DFT results

According to r2SCAN, BeS (No. 216) (keeping the BeSe lattice) has an average nearest-neighbor distance ⟨d_NN⟩ of 2.235 Å and an average nearest-neighbor distance at the 4-coordinate S site of 2.235 Å. According to HSE06, LuGaO3 (Imma) (on the lattice of LuAlO3) has an average nearest-neighbor distance ⟨d_NN⟩ of 1.950 Å and an average nearest-neighbor distance at the 6-coordinate Ga site of 1.910 Å. According to r2SCAN, Sr2PI (P-3m1) (on the lattice of Ba2PI) has an average nearest-neighbor distance ⟨d_NN⟩ of 3.295 Å and an average nearest-neighbor distance at the 3-coordinate Sr site of 3.112 Å. At the r2SCAN level, Ba₃Ca₄O₇ (No. 71) (keeping the Ba₃Sr₄O₇ lattice) shows an average nearest-neighbor distance ⟨d_NN⟩ of 2.517 Å and an average nearest-neighbor distance at the 6-coordinate Ca site of 2.632 Å. At the r2SCAN level, NaAlO2 (I-42d) (on the lattice of NaGaO2) shows an average nearest-neighbor distance ⟨d_NN⟩ of 1.943 Å and an average nearest-neighbor distance at the 4-coordinate Al site of 1.778 Å. At the HSE06 level, Ga3AlAs2Sb2 (Pmm2) (+1.6% biaxial strain in the (100) plane, other dimensions held) shows an average nearest-neighbor distance ⟨d_NN⟩ of 2.557 Å, a minimum first-shell distance around Al of 2.518 Å and a first-shell Al bond distance (max.) of 2.663 Å. According to r2SCAN+D3(BJ), Hf₂PtS₅Se (No. 156) (ε = +2% along [11̄00], all other strain components zero) has an average nearest-neighbor distance ⟨d_NN⟩ of 2.506 Å, a minimum first-shell distance around Se of 2.653 Å and a first-shell Se bond distance (max.) of 2.671 Å. At the r2SCAN+D3(BJ) level, InGaS3 (Cmc21) (-3% uniaxial strain along [100], other dimensions held) shows an average nearest-neighbor distance ⟨d_NN⟩ of 2.315 Å, a minimum first-shell distance around S of 2.224 Å and a first-shell S bond distance (max.) of 2.646 Å.